Calculated properties

HSE06 hybrid DFT gives Zr-site Ta neighboring O-site C (Ta_Zr–C_O) in monoclinic zirconia (charge 0, spin 1/2, on the O site with 4 Zr at a mean 2.21 Å, about C1 symmetry, nucleus: Ta with 6 O at 1.95 to 2.28 Å and 1 C at 2.04 Å, part of the defect, 2.04 Å from the atom with the most spin) (remark: transition-metal guests' couplings missed their lab check; this charge is never the stable one; the PAW potential made test molecules' isotropic parts too large; the isotropic part lacks core polarization; in a test radical the isotropic part was over 25% off the all-electron value) a principal ¹⁸¹Ta hyperfine value (smallest in size) of -57.8 MHz, a principal ¹⁸¹Ta hyperfine value (middle in size) of -65.1 MHz and a principal ¹⁸¹Ta hyperfine value (largest in size) of -70.3 MHz.